| formula | symmetry | case | method | remark | result |
|---|---|---|---|---|---|
| diamond cubic Si | No. 227 | Zn on a lattice site next to Te on a lattice site, charge +1, spin 1/2, about Cs symmetry, nucleus: Si with 4 Si at 2.35 to 2.36 Å, 3.79 Å from the atom with the most spin, mean of 2 alike | HSE06 | probably depends on the cell's size | net spin on the atom (in its Voronoi cell) 0.020 electrons; net s spin on the atom (in its PAW sphere) 0.001 electrons; net p spin on the atom (in its PAW sphere) 0.009 electrons; net d spin on the atom (in its PAW sphere) 0.001 electrons |
| monoclinic HfO2 | No. 14 | Ti substituting for Hf next to F substituting for O, charge -1, spin 1, on the O site with 3 Hf at a mean 2.08 Å, about C1 symmetry, nucleus: Hf with 7 O at 2.06 to 2.25 Å, 4.0 Å from the atom with the most spin | r2SCAN on HSE06 geometries | - | net spin on the atom (in its Voronoi cell) 0.006 electrons |
| 4H-SiC | - | P substituting for Si next to Cl substituting for C, 4H polytype, charge +1, spin 1/2, on the hexagonal site of C and the hexagonal site of Si, about Cs symmetry, nucleus: C with 4 Si at 1.86 to 1.89 Å, 4.39 Å from the atom with the most spin, mean of 2 alike | r2SCAN on HSE06 geometries | - | net spin on the atom (in its Voronoi cell) 0.013 electrons |
| hexagonal La2O3 | No. 164 | Zr substituting for La next to Al substituting for La, charge 0, spin 1/2, about Cs symmetry, nucleus: Zr with 5 O at 2.05 to 2.34 Å and 1 Al at 3.12 Å, part of the defect and with the most spin | HSE06 | this charge is never the stable one | net spin on the atom (in its Voronoi cell) 0.467 electrons; net s spin on the atom (in its PAW sphere) 0.053 electrons; net d spin on the atom (in its PAW sphere) 0.261 electrons; net f spin on the atom (in its PAW sphere) 0.001 electrons |
| rutile SnO2 | P42/mnm | Tc on Sn's site, charge 0, spin 3/2, about D2h symmetry, nucleus: Sn with 6 O at 2.06 to 2.07 Å, 3.71 Å from the atom with the most spin, mean of 4 alike, the lower in isotropic coupling's size of 2 such | PBEsol on HSE06 geometries | - | net spin on the atom (in its Voronoi cell) 0.005 electrons |
| monoclinic ZrO2 | - | O-site vacancy next to Ga substituting for Zr, charge 0, spin 1/2, on the O site with 3 Zr at a mean 2.09 Å, about C1 symmetry, nucleus: Zr with 6 O at 2.04 to 2.26 Å, with the most spin | DD-PBE0 on HSE06 geometries | this charge is never the stable one | net spin on the atom (in its Voronoi cell) 0.291 electrons |
| diamond-cubic Ge | Fd-3m | interstitial Ti, at the measured lattice, charge +2, spin 1, about C3v symmetry, nucleus: Ge with 4 Ge at 2.45 to 2.57 Å and 1 Ti at 2.83 Å, 2.83 Å from the atom with the most spin, mean of 3 alike | PBEsol on HSE06 geometries | - | net spin on the atom (in its Voronoi cell) 0.050 electrons |
| α-Al2O3 | - | Zn substituting for Al next to C substituting for O, charge 0, spin 1/2, about C1 symmetry, nucleus: Al with 6 O at 1.83 to 1.98 Å, 2.89 Å from the atom with the most spin | HSE06 | this charge is never the stable one | net spin on the atom (in its Voronoi cell) 0.006 electrons; net s spin on the atom (in its PAW sphere) 0.002 electrons; net p spin on the atom (in its PAW sphere) 0.003 electrons; net d spin on the atom (in its PAW sphere) 0.001 electrons |
| HfZrO4 | No. 7 | Y substituting for Zr next to Ga substituting for Hf, polar orthorhombic phase, Hf and Zr in alternate (001) planes, charge -1, spin 1/2, about C1 symmetry, nucleus: Y with 8 O at 2.13 to 3.05 Å, part of the defect, 2.42 Å from the atom with the most spin | HSE06 | this charge is never the stable one | net spin on the atom (in its Voronoi cell) -0.003 electrons; net p spin on the atom (in its PAW sphere) -0.001 electrons; net d spin on the atom (in its PAW sphere) -0.004 electrons |
| cubic Y2O3 | No. 206 | F substituting for O next to F substituting for O, charge -1, spin 1/2, about C1 symmetry, nucleus: O with 4 Y at 2.22 to 2.28 Å, 3.97 Å from the atom with the most spin | r2SCAN on HSE06 geometries | - | net spin on the atom (in its Voronoi cell) 0.063 electrons |
| C | Fd-3m | Mg on C's site next to interstitial C, charge -1, spin 1/2, about Cs symmetry, nucleus: C with 4 C at 1.41 to 1.60 Å and 1 Mg at 2.31 Å, 1.41 Å from the atom with the most spin | r2SCAN on HSE06 geometries | - | net spin on the atom (in its Voronoi cell) -0.008 electrons |
| zinc-blende GaAs | No. 216 | Ga-on-As antisite next to B substituting for Ga, charge +1, spin 1/2, about Cs symmetry, nucleus: Ga with 1 B at 2.09 Å and 2 Ga at 2.57 Å, part of the defect and with the most spin | DD-PBE0 on HSE06 geometries | probably depends on the cell's size | net spin on the atom (in its Voronoi cell) 0.205 electrons |
| wurtzite GaN | - | Fe substituting for Ga next to As substituting for N, charge -1, spin 2, about C1 symmetry, nucleus: Fe with 3 N at 1.98 to 2.08 Å and 1 As at 2.31 Å, part of the defect and with the most spin | PBEsol on HSE06 geometries | - | net spin on the atom (in its Voronoi cell) 3.248 electrons |
| 2H-AlN | - | Zr substituting for Al next to Y substituting for Al, charge -1, spin 1, about Cs symmetry, nucleus: Al with 4 N at 1.86 to 1.89 Å, 2.91 Å from the atom with the most spin, mean of 2 alike | r2SCAN on HSE06 geometries | sensitive to the k-mesh | net spin on the atom (in its Voronoi cell) 0.060 electrons |